the second transition state in the aqueous cleavage of the Si-C bond of SiF3-C≡CH (a cluster model of a low-k film, as made or after a plasma) by OH⁻, 3 further explicit waters, etchant at 1 mol/L, associative path; at this point: Si-C breaks; ωB97M-V/SMD//B3LYP-D4; Si–C(leaving group) Wiberg bond index: 0.12; q_IAO(central Si): 2.07 e; IAO partial charge of the leaving carbon atom: -0.54 e
second intermediate in the aqueous cleavage of the Si-C bond of SiF3-CH3 (a cluster model of a low-k organosilicate) by F⁻, 6 further explicit waters, etchant at 1 mol/L, associative path; at this point: adduct; ωB97M-V/SMD//B3LYP-D4; Si–C(leaving group) Wiberg bond index: 0.72; q_IAO(central Si): 1.88 e; IAO partial charge of the leaving carbon atom: -0.92 e; Si-O WBO (newly formed bond): 0.38